| Formula | Symmetry | Case | Theory | Result |
|---|---|---|---|---|
| LaNa3Cl6(10-10) slab | R-3, No. 148 | film thickness 8.1 Å | HSE12s | theoretical smallest direct gap 5.892 eV |
| ordered Sn0.5Ge0.5SSe | P21/m, No. 11 | atomically thin sheet, 2 monolayers | HISS | theoretical smallest direct gap 1.375 eV; hole mass (harmonic mean over directions) 0.678 m_e |